First-principles data

formula; space group; system; functional; remark; ionization potential (IP) [eV]; measured
orthorhombic In₂Te₂S (130); Imm2, no. 44; -; r2SCAN+rVV10; -; 5.9; -
Zr3TeO8; P-1; (100) surface; r²SCAN; -; 5.8; -
monoclinic Cu₄BeSi₂S₇ (010); Cc, no. 9; -; r²SCAN; -; 4.8; -
Zn2PdO3; P42/mmc; (116) surface; r²SCAN; -; 5.0; -
monoclinic PbVO₃(OH); Pc, no. 7; (010) slab; r2SCAN+rVV10; -; 5.5; -
RbInO2; Pna21; (110) surface; r²SCAN; -; 3.4; -
X2-Sc2SiO5; C2/c; (10-1) surface; r²SCAN; -; 7.5; -
tetragonal barium beryllium nitride BaBe₂N₂ (001); I4/mcm, no. 140; -; r²SCAN; -; 1.2; -
triclinic lithium tungsten oxide Li₄WO₅ (010); P-1, no. 2; -; r²SCAN; -; 6.0; -
monoclinic SrNdScGeO₆ (010); Pc, no. 7; -; r²SCAN; 4f levels left out; 6.3; -
monoclinic NbS₂Cl₂ (001); C2/m, no. 12; -; r2SCAN+D4; -; 5.8; -
BO; R-3m; (0001) surface; r2SCAN+rVV10; -; 6.7; -
trigonal hafnium tin sulfide HfSn₂S₆ (0001); P-31m, no. 162; -; r²SCAN; -; 7.2; -
orthorhombic lead scandium oxide PbSc₂O₄ (100); Pnma, no. 62; -; r²SCAN; -; 5.0; -
frankdicksonite (barium fluoride); -; (111) slab; r²SCAN; -; 7.6; -
trigonal tellurium (10-10); -; -; r2SCAN+rVV10; -; 4.9; Te (P3121): ionisation energy 4.9 eV (photoemission threshold)